First-principles data

Mn2NiAuN (space group P4/mmm) by DFT-r2SCAN => ρλ product along the least favorable axis 42.3 ×10⁻¹⁶ Ω m²
orthorhombic Al3 Ga2 Zn3 (space group Cmcm) by DFT-r2SCAN => ρλ product along the least favorable axis 12.3 ×10⁻¹⁶ Ω m²
La3Mg4In4 (space group Immm) by DFT-r2SCAN => ρλ product along the least favorable axis 69.4 ×10⁻¹⁶ Ω m²
hexagonal Al1 Ga3 U2 (space group P6_3/mmc) by DFT-r2SCAN => ρλ product along the least favorable axis 39.6 ×10⁻¹⁶ Ω m²
tetragonal B1 Mn2 Pd6 (space group P4/mmm) by DFT-r2SCAN => ρλ product along the least favorable axis 25.9 ×10⁻¹⁶ Ω m², transport spin polarization 66 %
Ba2Rh3Bi4 (space group Fmmm) by r²SCAN+rVV10 => ρλ product along the least favorable axis 54.7 ×10⁻¹⁶ Ω m², transport spin polarization 47 %
tetragonal Ag1 Ca1 Cu1 Sn2 (space group I-4m2) by DFT-r2SCAN => ρλ product along the least favorable axis 17.5 ×10⁻¹⁶ Ω m²
Fe2Co (space group Cmmm) by DFT-r2SCAN => ρλ product along the least favorable axis 10.6 ×10⁻¹⁶ Ω m², transport spin polarization 66 %
trigonal Ag1 Cu1 Sc2 Sn2 (space group P3m1) by DFT-r2SCAN => ρλ product along the least favorable axis 113 ×10⁻¹⁶ Ω m²
monoclinic Au3 Si2 Y2 (space group C2/m) by DFT-r2SCAN => ρλ product along the least favorable axis 47.7 ×10⁻¹⁶ Ω m²
orthorhombic Mg2 Ni1 Zn1 (space group Imm2) by DFT-r2SCAN => ρλ product along the least favorable axis 12.8 ×10⁻¹⁶ Ω m²
orthorhombic Al5 Ni2 Sr1 (space group Immm) by DFT-r2SCAN => ρλ product along the least favorable axis 20.3 ×10⁻¹⁶ Ω m²
ZrSnS2 (space group P63/mmc) by DFT-r2SCAN => ρλ product along the least favorable axis 60.5 ×10⁻¹⁶ Ω m², transport spin polarization 6 %
Ba3Ga2Sn4 (space group C2/m) by DFT-r2SCAN => ρλ product along the least favorable axis 35.5 ×10⁻¹⁶ Ω m²
orthorhombic Co2 In1 Zr2 (space group Cmmm) by DFT-r2SCAN => ρλ product along the least favorable axis 43.3 ×10⁻¹⁶ Ω m²
rhombohedral Ag1 Pd2 Sr1 (space group R-3m) by DFT-r2SCAN => ρλ product along the least favorable axis 26.4 ×10⁻¹⁶ Ω m²